First-principles data

Q: What does r2SCAN+rVV10 give for As2Se3 in C2?
A: The net moment is 0.0 μB per atom.

Q: What does r²SCAN give for Li3MgNiO2F3 in No. 129?
A: The largest atomic moment is 1.58 μB, the magnetisation is 0.00 T and the lead of parallel spins over the best other order is -126 meV per magnetic atom.

Q: What does r²SCAN give for Gd2W4O15 in No. 14 (remark: without LO-TO splitting)?
A: The top optical phonon is 1008 cm⁻¹.

Task: estimate the r2SCAN+rVV10 result for Na2Sn2S3 in No. 199.
Answer: net moment 0.0 μB per atom

Q: What does r²SCAN give for In4ON3 in No. 121 (spin-orbit: if heavy)?
A: The phonon-limited resistivity at 300 K along the best direction in r2SCAN, with any correction for spin-orbit coupling is 19.16 μΩ cm, the ratio of the highest to the lowest resistivity by direction in r2SCAN, with any correction for spin-orbit coupling is 1.24, the phonon-limited resistivity at 77 K by Ziman's formula in r2SCAN, with any correction for spin-orbit coupling is 2.15 μΩ cm, the rise of the phonon-limited resistivity with temperature at 300 K in r2SCAN, with any correction for spin-orbit coupling is 0.437 % per K, the Drude lifetime of the electrons at 300 K is 22.3 fs and the plasma energy in r2SCAN is 3.27 eV.

Task: estimate the r²SCAN result for Rb3MgTiBr9 in P63.
Answer: theoretical Kane energy of the transition across the least direct gap 0.00 eV

Task: estimate the r²SCAN result for gold monosulfide in No. 12.
Answer: shear modulus 10 GPa and Young's modulus 27 GPa

Task: estimate the HSE06+D3 result for Ba3MgCd5As6 in No. 62.
Answer: volume 26 Å³ per atom

Task: estimate the HSE result for Mg4Sb2Te in No. 166.
Answer: theoretical least direct gap 1.58 eV

Q: What does r2SCAN+rVV10 give for NaSbTe2 in No. 166?
A: The energy of formation is -0.5 eV per atom.

Task: estimate the HSE result for Sr3PbHf4Ge4O20 in No. 2.
Answer: theoretical band gap with spin-orbit coupling 4.80 eV

Q: What does r²SCAN give for MgHfV2N4 in P-3m1?
A: The energy of formation is -1.3 eV per atom.

Q: What does GGA-PBEsol give for K6Ca4Mn10Sn3Sb7 in P4mm?
A: The energy of formation is -0.2 eV per atom.

Task: estimate the r²SCAN result for rock-salt PbSe in Fm-3m.
Answer: electronic permittivity by r2SCAN 17.08
In the lab, PbSe (Fm-3m) shows an electronic permittivity of 22.9 (NaCl type, 300 K).

Q: What does Boltzmann equation in r2SCAN give for BaSrHgGe in No. 74 (remark: without scattering by electrons; metallic, and in good metals electrons carry most of the heat; the lattice part leaves out scattering by electrons, so may be too high)?
A: The ratio of the best direction's lattice thermal conductivity to the worst's at 300 K by the Boltzmann equation in r2SCAN is 3.92, the lattice thermal conductivity in its worst direction at 300 K by the Boltzmann equation in r2SCAN is 0.42 W/(m K) and the mean lattice thermal conductivity in r2SCAN at 300 K is 1.19 W/(m K).

Task: estimate the r²SCAN result for Sr18NiTi8O36 in No. 12.
Answer: volume 13 Å³ per atom

Q: What does r²SCAN give for Cr3Si-type Nb3Os?
A: The density is 11.42 g/cm³, the energy above competing phases is -62 meV/atom, the cohesive energy is 7.12 eV/atom and the states at Fermi level is 0.68 per eV per atom.
In the lab, it shows a density of 11.59 g/cm³.

Task: estimate the r2SCAN+U result for Bi3FeMo2O12 in C2/c.
Answer: bulk modulus 82 GPa

Task: estimate the r2SCANh result for Cs2LiTaO4 in No. 36.
Answer: volume 20 Å³ per atom

Q: What does r²SCAN give for SrAg4Au(21-31) in No. 187?
A: The surface energy is 0.9 J/m².

Task: estimate the r²SCAN result for PaCoGe in No. 186.
Answer: energy of formation -0.5 eV per atom

Task: estimate the HSE result for BiMgSiBO6 in No. 14.
Answer: energy of formation -2.3 eV per atom

Q: What does r²SCAN give for the (100) surface of AlTa2O6 in P42/mnm?
A: The surface energy is 1.2 J/m².

Task: estimate the r2SCAN+rVV10 result for LaTiSiO4N in No. 9.
Answer: energy of formation -3.1 eV per atom

Q: What does r2SCAN, with independent particles give for HgIn4As5 in No. 82 (gap: HSE06)?
A: The thickness for an optical density of 3 at 193 nm is 48 nm, the film's refractive index n at 193 nm is 1.33 and the film's extinction coefficient k at 193 nm is 2.28.

Task: estimate the r²SCAN result for the (001) surface of LiMg4InSi in P4/mmm.
Answer: surface energy 0.8 J/m²

Q: What does r²SCAN give for CaAl3(01-12) in No. 166?
A: The surface energy is 0.8 J/m².

Task: estimate the r2SCAN+U+V (U and V by linear response) result for CuNbO3F in No. 2 (element: Cu).
Answer: band gap by r2SCAN+U+V 4.27 eV

Task: estimate the r²SCAN result for α-stannous sulfide in No. 62.
Answer: net moment 0.0 μB per atom

Q: What does r²SCAN give for aluminium antimonate in No. 65?
A: The mean linear thermal expansion at 300 K in the full quasi-harmonic approximation by r2SCAN is 4.6 10⁻⁶/K, the share of the positive part of the expansion at 300 K that modes with a negative Grüneisen parameter cancel, by r2SCAN is 1 % and the ratio of the lattice thermal conductivity to the linear expansion at 300 K in r2SCAN is 9.72 MW/m.

Task: estimate the r2SCAN+U result for MnFe3O5 in Cmcm (remark: the magnetic order is undecided).
Answer: largest atomic moment 4.15 μB, magnetisation 0.00 T and lead of parallel spins over the best other order -111 meV per magnetic atom

Q: What does QSGW with the vertex give for SrCa2H6 in No. 164?
A: The band gap by QSGW with the vertex is 2.60 eV and the least direct gap by QSGW with the vertex is 5.28 eV.